Compound  Symmetry  Functional  Remark  Result
Ag4Au  I4/m  EAM (force field)  -  polycrystalline shear modulus in the Voigt-Reuss-Hill approximation 33.09 GPa; polycrystalline Young's modulus (Hill) 89.83 GPa; single-crystal elastic constant C11 140.0 GPa; single-crystal elastic constant C12 80.76 GPa; single-crystal elastic constant C13 93.44 GPa; single-crystal elastic constant C33 128.7 GPa
In4Ag3Ba  P4/mmm  PET-OMAD-S (machine-learned potential)  -  polycrystalline shear modulus in the Voigt-Reuss-Hill approximation 15.26 GPa; polycrystalline Young's modulus (Hill) 41.67 GPa; single-crystal elastic constant C11 75.86 GPa; single-crystal elastic constant C12 28.21 GPa; single-crystal elastic constant C13 47.07 GPa; single-crystal elastic constant C33 71.94 GPa
VNb2ZrN4  Imm2  MACE-MPA-0 (machine-learned potential)  -  polycrystalline shear modulus in the Voigt-Reuss-Hill approximation 137.5 GPa; polycrystalline Young's modulus (Hill) 352.0 GPa; VRH Poisson's ratio 0.280; polycrystalline P-wave velocity 7.780 km/s; transverse sound velocity v_t of the polycrystalline aggregate 4.301 km/s; Debye temperature derived from elastic moduli 647.0 K
Pd2HfP2  P-3m1  PET-MAD-S 1.6 (machine-learned potential)  -  polycrystalline shear modulus in the Voigt-Reuss-Hill approximation 63.97 GPa; polycrystalline Young's modulus (Hill) 168.1 GPa; single-crystal elastic constant C11 235.6 GPa; single-crystal elastic constant C12 124.0 GPa; single-crystal elastic constant C13 103.7 GPa; single-crystal elastic constant C33 221.9 GPa
SnPb5SeS5  Pm  PET-OMat-S (machine-learned potential)  -  polycrystalline shear modulus in the Voigt-Reuss-Hill approximation 22.04 GPa; polycrystalline Young's modulus (Hill) 56.51 GPa; maximum phonon frequency at Γ (simulation cell) 220.2 cm-1; enthalpy of mixing ΔH_mix from the P2/m end members Pb5SnS6 and Pb5SnSe6 2.117 meV/atom; VRH Poisson's ratio 0.282; polycrystalline P-wave velocity 3.208 km/s
Na2MgIrO4  P2/m  SevenNet-l3i5 (machine-learned potential)  -  polycrystalline shear modulus in the Voigt-Reuss-Hill approximation 52.42 GPa; polycrystalline Young's modulus (Hill) 134.3 GPa; VRH Poisson's ratio 0.281
Zr2PtSi2Ge  Pmn21  PET-OMat-S (machine-learned potential)  -  polycrystalline shear modulus in the Voigt-Reuss-Hill approximation 60.35 GPa; polycrystalline Young's modulus (Hill) 158.9 GPa; VRH Poisson's ratio 0.317; polycrystalline P-wave velocity 5.210 km/s; transverse sound velocity v_t of the polycrystalline aggregate 2.699 km/s; Debye temperature derived from elastic moduli 350.4 K
Al2MoNbTi  P-1  PET-OMAD-S (machine-learned potential)  -  polycrystalline shear modulus in the Voigt-Reuss-Hill approximation 64.42 GPa; polycrystalline Young's modulus (Hill) 167.8 GPa; maximum phonon frequency at Γ (simulation cell) 364.8 cm-1; enthalpy of mixing ΔH_mix from the C2/m end members Ti2MoAl2 and Nb2MoAl2 -5.426 meV/atom; VRH Poisson's ratio 0.302; polycrystalline P-wave velocity 6.109 km/s
ZrSi2C3  Cm  MACE-MPA-0 (machine-learned potential)  -  polycrystalline shear modulus in the Voigt-Reuss-Hill approximation 65.63 GPa; polycrystalline Young's modulus (Hill) 175.8 GPa; VRH Poisson's ratio 0.339; polycrystalline P-wave velocity 7.995 km/s; transverse sound velocity v_t of the polycrystalline aggregate 3.943 km/s; Debye temperature derived from elastic moduli 575.2 K
H8N2IBr  P4mm  r2SCAN+D3(BJ)  -  polycrystalline shear modulus in the Voigt-Reuss-Hill approximation 9.19 GPa; polycrystalline Young's modulus (Hill) 22.73 GPa; enthalpy of mixing ΔH_mix from the P4/nmm end members H4NI and H4NBr 4.697 meV/atom; VRH Poisson's ratio 0.237
MnRbKF5  Pmmm  r2SCAN  -  polycrystalline shear modulus in the Voigt-Reuss-Hill approximation 12.00 GPa; polycrystalline Young's modulus (Hill) 31.26 GPa; largest atomic spin magnetic moment 3.727 Bohr magnetons; VRH Poisson's ratio 0.302; polycrystalline P-wave velocity 3.642 km/s; transverse sound velocity v_t of the polycrystalline aggregate 1.939 km/s
GaAgSc  P6_3/mmc  PET-MAD-S 1.6 (machine-learned potential)  -  polycrystalline shear modulus in the Voigt-Reuss-Hill approximation 46.60 GPa; polycrystalline Young's modulus (Hill) 118.9 GPa; single-crystal elastic constant C11 188.8 GPa; single-crystal elastic constant C12 74.05 GPa; single-crystal elastic constant C13 50.01 GPa; single-crystal elastic constant C33 108.0 GPa
Ge3Si3N8  P3  MACE-MPA-0 (machine-learned potential)  -  polycrystalline shear modulus in the Voigt-Reuss-Hill approximation 103.2 GPa; polycrystalline Young's modulus (Hill) 261.3 GPa; single-crystal elastic constant C11 325.0 GPa; single-crystal elastic constant C12 116.8 GPa; single-crystal elastic constant C13 110.6 GPa; single-crystal elastic constant C33 348.8 GPa
Zn2Ag2Ba  I4/mmm  PET-MAD-S 1.6 (machine-learned potential)  -  polycrystalline shear modulus in the Voigt-Reuss-Hill approximation 16.91 GPa; polycrystalline Young's modulus (Hill) 45.03 GPa; single-crystal elastic constant C11 78.28 GPa; single-crystal elastic constant C12 18.73 GPa; single-crystal elastic constant C13 37.09 GPa; single-crystal elastic constant C33 59.27 GPa
CuZr6Ge2  P-62m  PET-OMat-S (machine-learned potential)  -  polycrystalline shear modulus in the Voigt-Reuss-Hill approximation 54.13 GPa; polycrystalline Young's modulus (Hill) 139.6 GPa; single-crystal elastic constant C11 180.3 GPa; single-crystal elastic constant C12 75.35 GPa; single-crystal elastic constant C13 82.15 GPa; single-crystal elastic constant C33 155.8 GPa
Ga5Sc7Ge6O30  P1  MACE-MPA-0 (machine-learned potential)  -  polycrystalline shear modulus in the Voigt-Reuss-Hill approximation 57.28 GPa; polycrystalline Young's modulus (Hill) 150.8 GPa; maximum phonon frequency at Γ (simulation cell) 806.2 cm-1; enthalpy of mixing ΔH_mix from the C2/c end members Sc2GeO5 and Ga2GeO5 22.94 meV/atom; VRH Poisson's ratio 0.316; polycrystalline P-wave velocity 6.965 km/s
ZnCdMg2S3Te  Pm  PET-MAD-S 1.6 (machine-learned potential)  -  polycrystalline shear modulus in the Voigt-Reuss-Hill approximation 18.93 GPa; polycrystalline Young's modulus (Hill) 50.91 GPa; maximum phonon frequency at Γ (simulation cell) 336.9 cm-1; enthalpy of mixing ΔH_mix from the Pm end members Cd3ZnS3Te and Mg3ZnS3Te 10.26 meV/atom; VRH Poisson's ratio 0.345; polycrystalline P-wave velocity 4.609 km/s
Ti3Pt4Si4  Immm  PET-OMat-S (machine-learned potential)  -  polycrystalline shear modulus in the Voigt-Reuss-Hill approximation 69.66 GPa; polycrystalline Young's modulus (Hill) 185.0 GPa; maximum phonon frequency at Γ (simulation cell) 489.5 cm-1; VRH Poisson's ratio 0.328; polycrystalline P-wave velocity 5.174 km/s; transverse sound velocity v_t of the polycrystalline aggregate 2.618 km/s
GaMn2Cr  P4/mmm  SevenNet-0 (machine-learned potential)  doubtful: it relaxed to a cell whose proportions differ from the given one's by over 8%  polycrystalline shear modulus in the Voigt-Reuss-Hill approximation 62.00 GPa; polycrystalline Young's modulus (Hill) 170.4 GPa; single-crystal elastic constant C11 302.4 GPa; single-crystal elastic constant C12 212.4 GPa; single-crystal elastic constant C13 198.9 GPa; single-crystal elastic constant C33 239.6 GPa
Ga4Cu2S6IBr  P1  PET-OMAD-S (machine-learned potential)  -  polycrystalline shear modulus in the Voigt-Reuss-Hill approximation 25.31 GPa; polycrystalline Young's modulus (Hill) 64.12 GPa; maximum phonon frequency at Γ (simulation cell) 354.1 cm-1; enthalpy of mixing ΔH_mix from the Cm end members CuGa2S3Br and CuGa2S3I -0.234 meV/atom; VRH Poisson's ratio 0.267; polycrystalline P-wave velocity 4.229 km/s
ZnCd3STe3  R3m  Stillinger-Weber (force field)  -  polycrystalline shear modulus in the Voigt-Reuss-Hill approximation 22.97 GPa; polycrystalline Young's modulus (Hill) 59.55 GPa; single-crystal elastic constant C11 82.31 GPa; single-crystal elastic constant C12 33.61 GPa; single-crystal elastic constant C13 30.56 GPa; single-crystal elastic constant C33 83.93 GPa
In4SeS3  P1  SevenNet-0+D3(BJ) (machine-learned potential)  doubtful: it relaxed to a cell whose proportions differ from the given one's by over 8%  polycrystalline shear modulus in the Voigt-Reuss-Hill approximation 11.47 GPa; polycrystalline Young's modulus (Hill) 31.10 GPa; maximum phonon frequency at Γ (simulation cell) 282.2 cm-1; enthalpy of mixing ΔH_mix from the C2/m end members InSe and InS 1.968 meV/atom; VRH Poisson's ratio 0.355
PdNiTi2  Cmmm  EAM (force field)  doubtful: it relaxed to a cell whose proportions differ from the given one's by over 8%  polycrystalline shear modulus in the Voigt-Reuss-Hill approximation 31.64 GPa; polycrystalline Young's modulus (Hill) 87.69 GPa; single-crystal elastic constant C11 148.1 GPa; single-crystal elastic constant C12 104.9 GPa; single-crystal elastic constant C13 129.3 GPa; single-crystal elastic constant C33 143.3 GPa
Sr3BaPo4  Pm-3m  PET-MAD-S 1.6 (machine-learned potential)  -  polycrystalline shear modulus in the Voigt-Reuss-Hill approximation 18.60 GPa; polycrystalline Young's modulus (Hill) 46.90 GPa; maximum phonon frequency at Γ (simulation cell) 115.5 cm-1; enthalpy of mixing ΔH_mix from the Fm-3m end members BaPo and SrPo 20.02 meV/atom; VRH Poisson's ratio 0.261; polycrystalline P-wave velocity 3.040 km/s
YScAsTe  R3m  SevenNet-0 (machine-learned potential)  -  polycrystalline shear modulus in the Voigt-Reuss-Hill approximation 28.13 GPa; polycrystalline Young's modulus (Hill) 73.46 GPa; single-crystal elastic constant C11 99.03 GPa; single-crystal elastic constant C12 43.92 GPa; single-crystal elastic constant C13 44.40 GPa; single-crystal elastic constant C33 103.8 GPa
InHgPSe  R3m  PET-OMat-S (machine-learned potential)  -  polycrystalline shear modulus in the Voigt-Reuss-Hill approximation 21.87 GPa; polycrystalline Young's modulus (Hill) 56.97 GPa; single-crystal elastic constant C11 78.36 GPa; single-crystal elastic constant C12 28.61 GPa; single-crystal elastic constant C13 30.89 GPa; single-crystal elastic constant C33 97.74 GPa
CdAlAg10  C2/m  MACE-MPA-0 (machine-learned potential)  -  polycrystalline shear modulus in the Voigt-Reuss-Hill approximation 22.51 GPa; polycrystalline Young's modulus (Hill) 61.67 GPa; maximum phonon frequency at Γ (simulation cell) 168.7 cm-1; enthalpy of mixing ΔH_mix from the C2/m end members Ag5Al and Ag5Cd -1.226 meV/atom; VRH Poisson's ratio 0.370; polycrystalline P-wave velocity 3.410 km/s
CuPt5  C2/m  MACE-MPA-0 (machine-learned potential)  -  polycrystalline shear modulus in the Voigt-Reuss-Hill approximation 66.34 GPa; polycrystalline Young's modulus (Hill) 181.9 GPa; VRH Poisson's ratio 0.371; polycrystalline P-wave velocity 4.120 km/s; transverse sound velocity v_t of the polycrystalline aggregate 1.866 km/s; Debye temperature derived from elastic moduli 253.5 K
Al2GaIn3P6  Cm  PET-OMAD-S (machine-learned potential)  -  polycrystalline shear modulus in the Voigt-Reuss-Hill approximation 34.67 GPa; polycrystalline Young's modulus (Hill) 89.72 GPa; maximum phonon frequency at Γ (simulation cell) 427.7 cm-1; VRH Poisson's ratio 0.294; theoretical Vickers hardness (H_v, empirical model) 5.235 GPa; polycrystalline P-wave velocity 5.463 km/s
Ba4GeTeIBr  P2/m  PBEsol  -  polycrystalline shear modulus in the Voigt-Reuss-Hill approximation 13.09 GPa; polycrystalline Young's modulus (Hill) 32.86 GPa; enthalpy of mixing ΔH_mix from the P2/m end members Ba4GeTeI2 and Ba4GeTeBr2 -6.809 meV/atom; VRH Poisson's ratio 0.255; polycrystalline P-wave velocity 2.848 km/s; transverse sound velocity v_t of the polycrystalline aggregate 1.633 km/s
Ni2Co4Ir  R3m  MACE-MPA-0 (machine-learned potential)  -  polycrystalline shear modulus in the Voigt-Reuss-Hill approximation 111.5 GPa; polycrystalline Young's modulus (Hill) 286.4 GPa; single-crystal elastic constant C11 413.2 GPa; single-crystal elastic constant C12 164.2 GPa; single-crystal elastic constant C13 114.6 GPa; single-crystal elastic constant C33 383.1 GPa
Ni5Pd4Co2  C2/m  MACE-MPA-0 (machine-learned potential)  -  polycrystalline shear modulus in the Voigt-Reuss-Hill approximation 76.42 GPa; polycrystalline Young's modulus (Hill) 201.9 GPa; VRH Poisson's ratio 0.321; polycrystalline P-wave velocity 5.401 km/s; transverse sound velocity v_t of the polycrystalline aggregate 2.772 km/s; Debye temperature derived from elastic moduli 396.1 K